Q: What does rev-vdW-DF2//r2SCAN+rVV10 give for the reaction Mg* + 2 Cl* + CH3CN(g) → Mg vacancy + MgCl2(CH3CN)(g) at a top Mg atom (originally bonded to 5 Cl) on (101̄4) MgCl₂ (in-plane supercell area: 1.56 nm2) (remark: not checked against measurements)?
A: The overall reaction energy per atom removed is 2.04 eV.

Q: What does a mean-field microkinetic model on optB88-vdW//rev-vdW-DF2 (worse than guessing on published processes) give for thermal ALD of RhAl on Al/Rh-terminated RhAl(110) from RhF6, then AlH(CH3)2 (doses: 10 Pa for 2 s then 100 Pa for 10 s, with 5 s purges) (remark: this model missed its lab check; saturation is unsure, as dense layers rebuild the surface; no growth of RhAl, with solid AlF3 favoured; that may be false, as this functional puts deposition too far uphill; the co-reactant alone keeps depositing its own metal; a gap in growth may be false, as a full layer can jam in the model)?
A: The net growth per cycle (GPC) of Al at 300 °C is 0.00 atoms/nm² and the net growth per cycle (GPC) of Rh at 300 °C is 0.00 atoms/nm².